compound; symmetry; case; method; result
defect chalcopyrite Ga2ZnS4; I-4, No. 82; hole carriers; HSE06 + spin-orbit coupling; "S (300 K, doping 1e+18 cm⁻³) 619 μV/K; S (300 K, doping 1e+19 cm⁻³) 422 μV/K; S (300 K, doping 1e+20 cm⁻³) 236 μV/K; S (300 K, doping 1e+21 cm⁻³) 92 μV/K"
UNa4O5; I4/m, No. 87; -; DFT (r2SCAN); "vibrational free energy at 50 K 53 meV per atom; vibrational free energy at 100 K 52 meV per atom; vibrational free energy at 200 K 41 meV per atom; vibrational free energy at 298 K 22 meV per atom; vibrational free energy at 600 K -76 meV per atom; vibrational free energy at 1000 K -263 meV per atom"
KCaN3H6; P21/c, No. 14; -; DFT (r2SCAN); "vibrational free energy at 50 K 182 meV per atom; vibrational free energy at 100 K 181 meV per atom; vibrational free energy at 200 K 172 meV per atom; vibrational free energy at 298 K 157 meV per atom; vibrational free energy at 600 K 82 meV per atom; vibrational free energy at 1000 K -59 meV per atom"
Ga3FeLa4O12; P-1, No. 2; -; r²SCAN+U; "vibrational free energy at 50 K 58 meV per atom; vibrational free energy at 100 K 56 meV per atom; vibrational free energy at 200 K 46 meV per atom; vibrational free energy at 298 K 27 meV per atom; vibrational free energy at 600 K -67 meV per atom; vibrational free energy at 1000 K -248 meV per atom"
Ga2Ba2O5; Imma, No. 74; -; DFT (r2SCAN); average ion-clamped dielectric constant 4.25
CuAu-ordered Ga0.5Al0.5As; P-4m2, No. 115; -; HSE06 + spin-orbit coupling; intrinsic conductivity per unit relaxation time (σ/τ) at T = 900 K 0.00015 ×10¹⁸ per Ω m s
TaGaO4; I41md, No. 109; electrons as charge carriers; r²SCAN + spin-orbit coupling; "S (600 K, doping 1e+18 cm⁻³) -595 μV/K; S (600 K, doping 1e+19 cm⁻³) -397 μV/K; S (600 K, doping 1e+20 cm⁻³) -207 μV/K; S (600 K, doping 1e+21 cm⁻³) -67 μV/K"
VNa3OS3; Cmc21, No. 36; hole carriers; r²SCAN + spin-orbit coupling; "S (600 K, doping 1e+18 cm⁻³) 739 μV/K; S (600 K, doping 1e+19 cm⁻³) 541 μV/K; S (600 K, doping 1e+20 cm⁻³) 344 μV/K; S (600 K, doping 1e+21 cm⁻³) 157 μV/K"